{"formula": "YIn5AlN7", "sg": "R3m", "case": "(0001) in-plane biaxial strain of +1%", "xc": "DFT (r2SCAN)", "mean atomic volume [Å^3/atom]": 13}
{"formula": "CaAu2Se4", "sg": "I41/a", "case": "at 1 GPa", "xc": "hybrid DFT (HSE06)", "computed minimum vertical band gap [eV]": 0.781, "median photon energy of the optical transitions [eV]": 2.994}
{"formula": "NaCdI3", "sg": "R-3", "case": "(0001) in-plane biaxial strain of +1%", "xc": "vdW-DF2", "hole effective mass (harmonic mean over directions) [m0]": 1.546, "strain energy per atom [meV/atom]": 0.517, "direction-averaged in-plane stress σ_ip (positive for tension) [GPa]": 0.270}
{"formula": "AsCl3", "sg": "R-3", "xc": "MACE-MPA-0+D3(BJ) (machine-learned potential)", "remark": "without LO-TO splitting", "maximum zone-center phonon frequency (no LO-TO splitting) [cm⁻¹]": 390}
{"formula": "V2Cr2Al5", "sg": "Immm", "case": "+2% biaxial strain in the (001) plane", "xc": "LDA+SOC", "magnetization M [μ_B/atom]": 0.2}
{"formula": "BaMgAg2V2O8", "sg": "P-3", "xc": "TM", "computed minimum vertical band gap [eV]": 3.101}
{"formula": "Ag3In5", "sg": "Pmmm", "xc": "DFT (r2SCAN)", "D(E) averaged from about 0.2 eV below to about 0.2 eV above E_F [states/eV per atom]": 0.330}
{"formula": "calcium dicarbide", "sg": "P-1", "xc": "DFT (PBEsol)", "longest center-to-vertex distance in the C coordination polyhedron [Å]": 1.260}
{"formula": "PbZn2SeTe2", "sg": "P3m1", "xc": "DFT (PBEsol)", "m_e* [m0]": 0.40}
{"formula": "LuNi7O12", "sg": "Im-3", "xc": "DFT (r2SCAN)", "magnetization M [μ_B/atom]": 0.3}
{"formula": "Pd2Rh2Cu", "sg": "Cmcm", "xc": "DFT (PBEsol)", "minimum optical phonon frequency ω_min at the Γ point (imaginary modes negative) [cm⁻¹]": 90.29}
{"formula": "LaPdCuLi", "sg": "R3m", "xc": "vdW-DF-cx", "D(E) averaged from about 0.2 eV below to about 0.2 eV above E_F [states/eV per atom]": 0.497, "Fermi velocity averaged over the Fermi surface [10⁵ m/s]": 4.337}
{"formula": "Bi2SO6", "sg": "Cmce", "xc": "MACE-MPA-0 (machine-learned potential)", "mean atomic volume [Å^3/atom]": 12}
{"formula": "PbCr2O5", "sg": "P21/m", "xc": "DFT (r2SCAN)", "remark": "not the ground state; doubtful", "m_e* [m0]": 4.45}
{"formula": "MgZnSSe", "sg": "Pm", "case": "-0.8% biaxial strain in the (001) plane", "xc": "DFT (LDA)", "strain energy per atom [meV/atom]": 1.053, "direction-averaged in-plane stress σ_ip (positive for tension) [GPa]": -0.925}
{"formula": "Na2PbSnO4", "sg": "P-6m2", "xc": "MACE-MPA-0 (machine-learned potential)", "remark": "without LO-TO splitting", "maximum zone-center phonon frequency (no LO-TO splitting) [cm⁻¹]": 565}